DFT results

Crystal & Case & Method & CBM depth below vacuum [eV] \\
\hline
tin platinum oxide SnPtO$_{4}$ & Ge on the Sn site in a sheet, 16.7% Ge-doped & hybrid DFT (HSE06) & 4.75 \\